Computed values

| Crystal | Symmetry | System | Theory | Remark | Result |
|---|---|---|---|---|---|
| rearranged form of bare monoclinic ZrO2(001), after replacing 5.6 O per nm² by S | - | reaction O(surface) + 1/2 S2(g) → S(surface) + 1/2 O2(g), 1.07 nm² surface cell | HSE06//r2SCAN+rVV10 | not checked against measurements; a rebuilt layer, which a real surface needn't reach | average reaction energy from zero to this coverage 1.66 eV |
| P on W's site in amorphous W36Si14N50 | - | mean over sites | PBEsol on r2SCAN geometries | not checked against measurements; a learned potential made the glass; some hops don't start from their lowest state; only 2 sites gave a value; sites were chosen for an easy hop of the host's atom | energy gained on bringing a W vacancy from far away to a neighbouring site 0.90 eV; difference in vacancy-mediated diffusion activation energy from W self-diffusion, taken as barrier difference less vacancy binding energy -1.22 eV |
| the gas-phase dissociative ionization e⁻ + V(NMe2)2 → V(NMe2) + NMe2⁺ (rearranged) + 2 e⁻ | - | - | r2SCAN-D4//ωB97X-D3(BJ) | not checked against measurements | 0 K thermochemical limit for the reaction 9.11 eV |
| hexagonal La2O3 | P-3m1 | Mn on La's site, charge -1, spin 5/2, about C3v symmetry, nucleus: O with 1 Mn at 2.08 Å and 3 La at 2.41 to 2.48 Å, 2.08 Å from the atom with the most spin, mean of 3 alike | PBEsol on HSE06 geometries | - | Fermi contact hyperfine coupling a_iso of ¹⁷O -3.52 MHz; ¹⁷O dipolar hyperfine coupling T (A∥ = a_iso + 2T) 0.47 MHz; nuclear quadrupole coupling constant of ¹⁷O -1.71 MHz; Voronoi atomic spin population ρ 0.090 electrons |
| one Cd atom on free-standing monolayer 1T-HfS2 with two S vacancies, one in each face and as close as they can be | - | - | rev-vdW-DF2 on r2SCAN+rVV10 geometries | the same calculation in r2SCAN+rVV10 missed its lab check | E_ads at the most favorable site, referenced to the isolated atom, positive for binding 0.94 eV; saddle-point energy for passing through, measured from the free-atom limit 0.91 eV; most favorable site energy, adatom on the perfect sheet as reference -0.76 eV; energy relative to an adatom on the pristine sheet at the transition state for passing through 1.08 eV |
| Au adsorbed on free-standing single-layer TiS3 | - | - | rev-vdW-DF2 | depends on the cell's size; a carrier spreads over the cell; not checked against measurements | binding energy of the free neutral atom to the sheet (positive if bound) 1.56 eV |
| Ru_3 on NH-terminated TiN(111), NH filling every site of the next N layer | - | most stable configuration found, no reaction with the surface | RPBE | the same calculation in r2SCAN+rVV10 missed its lab check; a much lower form counts as reacted only by a slightly stretched bond; rests on an intact structure that is metastable against reacting with the surface; an idealized termination | excess energy per atom relative to the bulk metal 3.13 eV; E_bind per atom, free-atom reference (positive = stable) 2.84 eV |
| ScAl7N8 | Cm | Mo_{i} defect, ordered alloy | DFT-HSE06 | a lower state may be missing; a charge may not be stable; a further charge may be stable; this method missed its lab check | lowest thermodynamically stable charge state -3 e |